compound, symmetry, case, theory, remark, result
4H-SiC, No. 186, "pair made of a substitutional N impurity at the C site and a substitutional O impurity at the C site, on the hexagonal site of C and the hexagonal site of C, net spin 1 μB at charge +2 and 0 μB at charge +1, in a metastable form at charge +1", DD-r²SCAN, "the pair isn't bound at some charges; other motions may carry the capture; such barriers missed their lab check, and real ones can be far lower", electron capture barrier from Marcus theory (initial charge state +2) 0.10 eV
β-Ga2O3, C2/m, "Hf on Ga's site next to a vacancy of Ga, on the Ga site with 4 O neighbours at a mean 1.84 Å and the Ga site with 4 O neighbours at a mean 1.84 Å, net spin 2 μB at charge +2 and 1 μB at charge +1", DD-r²SCAN, "one charge is never the lowest (negative U); the pair isn't bound at some charges; the carrier changes its orbital on the way; one vibration describes it poorly; such barriers missed their lab check, and real ones can be far lower", electron capture barrier from Marcus theory (initial charge state +2) 0.23 eV
AlN, -, "pair made of a substitutional Hf impurity at the Al site and a missing N atom, net spin 0 μB at charge +2 and 1 μB at charge +1", HSE06, "the pair isn't bound at some charges; such barriers missed their lab check, and real ones can be far lower", "electron capture barrier from Marcus theory (initial charge state +2) 1.42 eV; classical thermal barrier for hole capture from the 1D configuration-coordinate model, starting charge state +1 1.75 eV; activation barrier for capture of a hole at charge +1, Marcus model 1.52 eV"
diamond (C), -, "pair made of a S substitutional and H in an interstitial position, net spin 0 μB at charge +1 and 1 μB at charge 0", HISS, "such barriers missed their lab check, and real ones can be far lower", electron capture barrier from Marcus theory (initial charge state +1) 0.42 eV
monoclinic ZrO2, P21/c, "N on O's site, on the O site with 3 Zr neighbours at a mean 2.09 Å, net spin 0 μB at charge +5 and 1 μB at charge +4", DD-r²SCAN, "it has rearranged away from the named sites; such barriers missed their lab check, and real ones can be far lower", electron capture barrier from Marcus theory (initial charge state +5) 2.19 eV
GaP, -, "Ga self-interstitial, net spin 1 μB at charge 0 and 0 μB at charge -1", r²SCAN, "one charge is never the lowest (negative U); other motions may carry the capture; the carrier moves to other atoms on the way, and a lower barrier may exist; such barriers missed their lab check, and real ones can be far lower", "activation barrier for capture of a hole at charge -1, Marcus model 1.26 eV"
bixbyite In2O3, Ia-3, "interstitial N, net spin 2 μB at charge +1 and 1 μB at charge 0", HSE06, "from an extrapolated curve; such barriers missed their lab check, and real ones can be far lower", electron capture barrier from Marcus theory (initial charge state +1) 0.14 eV
Si, -, "pair made of a Ga substitutional and a Zn substitutional, net spin 1 μB at charge 0 and 0 μB at charge -1", DD-r²SCAN, "depends on the cell's size; such barriers missed their lab check, and real ones can be far lower", "activation barrier for capture of a hole at charge -1, Marcus model 0.16 eV"
A-type La₂O₃, -, "substitutional N impurity at the O site, net spin 0 μB at charge +7 and 1 μB at charge +6, in a metastable form at charge +6", r²SCAN, "it has rearranged away from the named sites; one charge is never the lowest (negative U); an unsure charge correction; the carrier changes its orbital on the way; such barriers missed their lab check, and real ones can be far lower", electron capture barrier from Marcus theory (initial charge state +7) 0.02 eV
GaAs, -, "Rh in an interstitial position, net spin 2 μB at charge +1 and 1 μB at charge 0", HISS, "such barriers missed their lab check, and real ones can be far lower", "activation barrier for capture of a hole at charge 0, Marcus model 0.89 eV"
sinoite (Si₂N₂O), -, "N antisite on the O site, net spin 1 μB at charge 0 and 0 μB at charge -1", r²SCAN, "such barriers missed their lab check, and real ones can be far lower", "activation barrier for capture of a hole at charge -1, Marcus model 0.06 eV"
zircon-type HfSiO₄, -, "substitutional vanadium impurity at the Hf site, net spin 2 μB at charge -1 and 3 μB at charge -2", DD-r²SCAN, "such barriers missed their lab check, and real ones can be far lower", electron capture barrier from Marcus theory (initial charge state -1) 0.49 eV
InGaZnO4, P2/m, "Hf on In's site next to interstitial O, with its cations ordered, on the In site with 6 O neighbours at a mean 2.19 Å, net spin 1 μB at charge +2 and 0 μB at charge +1", r²SCAN, "one charge would lose its carrier to a band; from an extrapolated curve; such barriers missed their lab check, and real ones can be far lower", "electron capture barrier from Marcus theory (initial charge state +2) 0.29 eV; classical thermal barrier for hole capture from the 1D configuration-coordinate model, starting charge state +1 0.45 eV; activation barrier for capture of a hole at charge +1, Marcus model 0.47 eV"
InP, -, "In antisite on the P site, net spin 2 μB at charge 0 and 1 μB at charge -1", HISS, "such barriers missed their lab check, and real ones can be far lower", "electron capture barrier from Marcus theory (initial charge state 0) 0.08 eV; activation barrier for capture of a hole at charge -1, Marcus model 0.68 eV"
h-BN, P63/mmc, "vacancy of N, net spin 0 μB at charge +1 and 1 μB at charge 0", HISS, "other motions may carry the capture; such barriers missed their lab check, and real ones can be far lower", electron capture barrier from Marcus theory (initial charge state +1) 0.59 eV
GaN, -, "pair made of a substitutional Ca impurity at the Ga site and a substitutional Cd impurity at the Ga site, net spin 1 μB at charge +1 and 0 μB at charge 0", HSE06, "the spin is unsure; may be a broken-symmetry spin state; from an extrapolated curve; such barriers missed their lab check, and real ones can be far lower", "activation barrier for capture of a hole at charge 0, Marcus model 0.06 eV"